Computed values

Ag3Ga2AlS6 (I-4) | PET-OMat-S+D3(BJ) (machine-learned potential) | incompressibility: 69 GPa
Hf₄SbAs₂P (#187) | GGA-PBEsol | incompressibility: 133 GPa
TiSiC₂ (#115) | MACE-MPA-0 (machine-learned potential) | incompressibility: 159 GPa
RhAu₂Zn₃ (#123) | GGA-PBEsol | incompressibility: 156 GPa
Fe₈Co₂Pd₄CuNi (#139) | EAM (force field) | incompressibility: 150 GPa
RbKCdSn (Amm2) | PET-OMat-S (machine-learned potential) | incompressibility: 12 GPa
CoNiCuAl₃ (#99) | GGA-PBEsol | incompressibility: 163 GPa
Ir₈Co (#139) | MACE-MPA-0 (machine-learned potential) | incompressibility: 396 GPa
YCuSTe (#14) | SevenNet-0+D3(BJ) (machine-learned potential) | incompressibility: 75 GPa
RuZn2Si (P63/mmc) | PET-OMat-S (machine-learned potential) | incompressibility: 132 GPa
Ba2GeBi2 (C2/m) | GGA-PBEsol | incompressibility: 32 GPa
SrRu₂O₆ (#193) | r²SCAN | incompressibility: 104 GPa
CdHgZn2Te4 (Cm) | GGA-PBEsol | incompressibility: 45 GPa
Sn₅Te₆ (#12) | MACE-MPA-0 (machine-learned potential) | incompressibility: 26 GPa
ordered Hg₀.₆Zn₀.₄Te (#119) | GGA-PBEsol | incompressibility: 45 GPa
Ta₃Nb₃Co₄Cu₂ (#139) | MACE-MPA-0 (machine-learned potential) | incompressibility: 175 GPa
Cs₄MgAs₂ (#166) | r²SCAN | incompressibility: 12 GPa
Pb5S2SeTe2 (C2/m) | PET-OMAD-S (machine-learned potential) | incompressibility: 46 GPa
Pd₃Cu₂ (#123) | SevenNet-0 (machine-learned potential) | incompressibility: 159 GPa
Cs₃RbTe₂Cl₈Br₄ (#115) | GGA-PBEsol | incompressibility: 11 GPa
Ta₄CN (#12) | GGA-PBEsol | incompressibility: 281 GPa
Ca₃Al₂O₆ (tricalcium aluminate) (#139) | rigid-ion Morse (force field) | incompressibility: 151 GPa
Ba2Al3GaSe8 (Pm) | GGA-PBEsol | incompressibility: 31 GPa
Cd8Mg2SeSTe8 (P1) | PET-OMat-S+D3(BJ) (machine-learned potential) | incompressibility: 41 GPa